Simulation summary

Q: What does HSE06 give for glassy SiO₂-Sc₂O₃-Ta₂O₅ (molar ratio 78.8:16.4:4.8) (remark: a learned potential made the glass)?
A: The calculated band gap E_g including band-tail states is 5.541 eV.

Task: estimate the HSE06 result for glassy Si₀.₉₂Mg₀.₀₈O₁.₃₇N₀.₃₆ (remark: a learned potential made the glass).
Answer: calculated band gap E_g including band-tail states 5.198 eV

Task: estimate the HSE06 result for glassy Si₀.₇Ta₀.₃O₁.₅₉N₀.₃₇ (remark: a learned potential made the glass).
Answer: calculated band gap E_g including band-tail states 3.960 eV

Q: What does HSE06 give for glassy SiO₂-Ta₂O₅ (molar ratio 83:17) (remark: a learned potential made the glass)?
A: The calculated band gap E_g including band-tail states is 5.338 eV.

Q: What does HSE06 give for glassy La₀.₅₄Si₀.₃₉Ta₀.₀₇O₁.₄₂N₀.₂₃ (remark: a learned potential made the glass)?
A: The calculated band gap E_g including band-tail states is 4.677 eV.

Task: estimate the HSE06 result for glassy Si₀.₉₃Ti₀.₀₇O₁.₂₆N₀.₄₉ (remark: a learned potential made the glass).
Answer: calculated band gap E_g including band-tail states 3.625 eV

Q: What does r2SCAN give for glassy Si₀.₆₃Sc₀.₃Ti₀.₀₇O₀.₉₆N₀.₅₉ (remark: a learned potential made the glass)?
A: The calculated band gap E_g including band-tail states is 2.333 eV.

Q: What does HSE06 give for glassy Si₀.₇₉Al₀.₁₂Ti₀.₀₉O₁.₀₃N₀.₆₁ (remark: a learned potential made the glass)?
A: The calculated band gap E_g including band-tail states is 2.822 eV.

Task: estimate the HSE06 result for glassy N₀.₅₇₁₄Si₀.₄₂₈₆ (remark: a learned potential made the glass).
Answer: calculated E_g including band tails 4.21 eV

Q: What does r2SCAN give for glassy SiO₂-Y₂O₃-Al₂O₃ (molar ratio 59.2:24.6:16.2) (remark: a learned potential made the glass)?
A: The calculated band gap E_g including band-tail states is 4.530 eV.

Task: estimate the HSE06 result for amorphous Si68Sr32 oxynitride with 14% N (remark: a learned potential made the glass).
Answer: calculated band gap E_g including band-tail states 4.508 eV

Task: estimate the HSE06 result for amorphous Al46Si43Y6Sr5 oxide (remark: a learned potential made the glass).
Answer: calculated band gap E_g including band-tail states 5.274 eV